Calculated properties

Compound  Symmetry  Case  Method  Remark  Result
amorphous In-Zn oxide (In:Zn = 5:1)  -  O atom (bonded to 2 In and 2 Zn; 3.18 Å from the defect) at interstitial H (charge -1; as H on metal; nearest metals In at 1.9 Å, In at 2.0 Å, In at 2.9 Å, In at 3.1 Å and In at 3.3 Å)  LAK on r²SCAN geometries  such values missed their lab check; a learned potential made the glass; usually not the lowest form at this charge; includes a lasting rearrangement of the glass  ¹⁷O QCC (C_Q) 3.47 MHz
bare Ge(100) p(2×2) surface with tilted dimers  -  N atom (in NH; bonded to H, and to 2 Ge of the surface) of reacted NH (inserted into a surface Ge-Ge bond), at a coverage of 0.78/nm²  r²SCAN ΔSCF on r²SCAN+rVV10 geometries  other products may be lower  N 1s binding energy (referenced to the vacuum level of the adsorbate-free surface, calibrated to one measured line) 401.86 eV
suspended 12-cation-layer-thick TiO2 membrane cut parallel to the (110) plane of anatase (I41/amd)  -  HF coverage of 1 per 25 Å² on each side  one-shot HSE06 on r²SCAN+rVV10 orbitals and geometries  not checked against measurements; sensitive to the arrangement of H; one-shot gaps come out too wide in this compound; the k-mesh can miss a band edge  E_vac − E_CBM averaged over both faces 5.54 eV; computed E_gap (counting any surface states) 4.28 eV
o-HfO2  Pca2_1, orthorhombic  Mg_Hf–Ta_Hf, charge -2, spin 1/2, about C1 symmetry, nucleus: Mg with 6 O at 2.12 to 2.30 Å, part of the defect, 3.65 Å from the atom with the most spin  PBEsol on HSE06 geometries  the electron may be partly the host's own  C_Q(²⁵Mg) -5.07 MHz; integrated spin magnetization in the atom's Voronoi volume 0.000 electrons
Si dangling bond (backed by three Si) with added Cl near the interface of SiO2 on Si0.75Ge0.25(001) strained to Si  -  Si0.75Ge0.25 side of interface 2, d = 0.8 Å  HISS  one site in one model; the site was built around H, so may be tight; a lower structure may be missing; not checked against measurements  passivation reaction energy relative to Cl2 molecules, with the Fermi level at Si0.75Ge0.25 midgap (negative if exothermic) -2.14 eV; passivation energy E_pass (HCl in, 1/2 H2 out, negative = exothermic) at midgap Fermi level of Si0.75Ge0.25 -1.12 eV
single Cl atom inserted into amorphous Ru80P20  -  mean over sampled cells, zero-point vibrations neglected  PBEsol on rescaled r²SCAN geometries  not checked against measurements; for H in metallic glasses such barriers are mostly above the measured ones; a learned potential made the glass  activation energy for permeation per atom relative to Cl2 gas 3.89 eV
bare Pd(111)  -  C atom (in C5H5Mg; bonded to H, 2 C and Mg; one of 5 alike) of reacted MgCp2 (split into C5H5Mg (on Pd) and C5H5 (on Pd)), coverage 0.95 per nm²  r²SCAN+rVV10  other products may be lower  internuclear distance of the carbon-hydrogen bond 1.08 Å; carbon–carbon bond length 1.42 Å; internuclear distance of the carbon-magnesium bond 2.34 Å; perpendicular height above the outermost heavy atom of the adsorbate-free substrate 4.1 Å
h-BN  P63/mmc  Si on B's site next to a vacancy of N, at the measured lattice, charge -2  r2SCAN  such values missed their lab check, which had only other elements  initial-state B 1s core-level binding energy shift relative to the pristine crystal for an atom 1.9 Å from the defect center -3.27 eV; initial-state B 1s core-level binding energy shift relative to the pristine crystal for an atom 2.0 Å from the defect center -3.31 eV; initial-state B 1s core-level binding energy shift relative to the pristine crystal for an atom 2.3 Å from the defect center -2.19 eV; mean initial-state B 1s binding energy shift of 2 atoms at 2.7 Å from the defect centre, relative to the pristine crystal -2.24 eV; initial-state B 1s core-level binding-energy shift relative to the perfect crystal (single atom 3.1 Å from the defect center, lower value of the 2 inequivalent sites at that distance) -1.81 eV; initial-state B 1s core-level shift (CLS, binding-energy scale) from pristine bulk for one atom in the shell 3.1 Å from the defect center, higher in value of the shell's 2 site classes -1.75 eV